With r2SCAN+SOC, we obtain for PtAl4Si in P4/mmm a volume per atom of 17.4 Å³ per atom. With optB86b-vdW, we obtain for Co3SiTa2 in P6_3/mmc, #194 (remark: doubtful: it includes the strain energy of another functional's geometry) a ΔH_f of -0.51 eV atom⁻¹. With PBEsol+SOC, we obtain for InRhU in P-62m, #189 (+1.5% biaxial strain in (0001), no Poisson relaxation) a N(E) within ~0.2 eV of E_F of 1.908 states/eV per atom, a maximum spin magnetic moment on a single atom of 1.506 μB and a largest magnitude of the atomic orbital moment μ_L of 2.087 μB. Calculations on CrMn2Pt in Fm-3m, #225 (in the CrMn2Co lattice) with r2SCAN meta-GGA (remark: doubtful) yield a C12 of 170.1 GPa, a C44 of 153.1 GPa, a maximum spin magnetic moment on a single atom of 3.789 μB and a VRH Poisson's ratio of 0.310. With DFT-LDA, we obtain for C6H12N2S4Sn in C2/c, #15 (remark: doubtful: it relaxed to a cell whose proportions differ from the given one's by over 8%) a m_h* (harmonic average over directions) of 2.108 m0. Calculations on CCoY in P4_2/mmc, #131 with GGA-PBEsol yield a N(E) within ~0.2 eV of E_F of 0.741 states/eV per atom, a spin polarization near the Fermi level of -29.48 %, an isotropic shear modulus μ (Hill approximation) of 63.28 GPa, an E_VRH of 166.6 GPa, a C11 of 372.1 GPa and a C12 of 50.69 GPa. With HSE06 hybrid DFT, we obtain for ordered Cu2Zn0.5Hg0.5SnSe3Te in Cm, #8 (uniaxial ε_[010] = +3%, ε_⊥ = 0) a calculated electronic band gap of 0.37 eV. With HSE06 hybrid DFT, we obtain for BaLaMnO4 in I4mm, #107 a calculated electronic band gap of 0.00 eV. With DD-r2SCANH, we obtain for O2Zr in Pbcn, #60 a calculated electronic band gap of 6.63 eV. Measurements on O2Zr (phase not stated) find a band gap of 5.6 eV (nominal reported gap). Calculations on MnO6PbW in P312, #149 with r2SCAN meta-GGA yield a magnetization M of 0.33 μB/atom. With GGA-PBEsol, we obtain for CaNbO6RaSc in F-43m, #216 a ΔH_f of -3.13 eV atom⁻¹. Calculations on AlNi in C2/m with r2SCAN meta-GGA yield a ρ of 5.639 g/cm³, a mean NN distance of 2.396 Å, a lattice constant a of 11.51 Å, a b-axis lattice constant of 3.948 Å, a lattice parameter c of 6.587 Å and a lattice parameter β (conventional cell) of 122.6 degrees. Experiment gives AlNi (Pm-3m) a density of 5.86 g/cm³. Calculations on Ag2AlCl6Na in Fm-3m, #225 with PET-MAD-S 1.6 (machine-learned potential) yield a volume per atom of 23.1 Å³ per atom. Calculations on C5FeSe5 in C2/c, #15 with r2SCAN+rVV10 yield an effective mass of electrons of 3.08 m0. Calculations on CsSbSeTe in R3m with GGA-PBEsol yield a volume per atom of 34.8 Å³ per atom. Calculations on O4PtSe in Cmcm, #63 with HSE06 hybrid DFT yield a volume per atom of 11.9 Å³ per atom. With HSE06 hybrid DFT, we obtain for MoS2Te2Ti in P-6m2, #187 (in the HfMoS2Te2 lattice) a calculated electronic band gap of 0.00 eV. Calculations on CaMgO2 in Pmmn with HSEsol yield a calculated electronic band gap of 5.81 eV. Calculations on ordered Zr0.5Ti1.5Pt2InSb in C2, #5 (in the ZrTi3Ni4In2Sb2 lattice) with r2SCAN meta-GGA yield a m_h* (harmonic average over directions) of 0.854 m0. Calculations on Pb5S3SnTe3 in P3m1, #156 (-2.4% axial strain in the [0001] direction) with GLLB-SC yield an effective mass of electrons of 0.22 m0. Calculations on MgO4Ti2 in Cmcm, #63 (biaxial ε_∥ = +3%, (001) plane) with r2SCAN meta-GGA yield a distance from magnesium to the furthest atom in its first coordination sphere of 2.248 Å and a strain component in the direction normal to (001) of -1.974 %. Calculations on ordered Hf0.5Zr0.5VSeTe3 in Pm, #6 with PBEsol+DMFT yield a largest screened d-shell local moment in the paramagnetic phase of 1.547 μB, a maximum instantaneous local moment of a d shell of 2.285 μB and a mass enhancement m*/m of 2.471. With PET-MAD-S 1.6 (machine-learned potential), we obtain for CaPo4Tl2 in I4/mmm, #139 (remark: without LO-TO splitting) an ω_max(Γ) of 90 cm-1. Calculations on AsGa4NP2 in Cm, #8 (uniaxial ε_[001] = +3%, ε_⊥ = 0) with r2SCAN meta-GGA yield a ΔE vs. the undeformed cell of 9.217 meV/atom and a uniaxial stress (+ tensile, − compressive) of 5.265 GPa.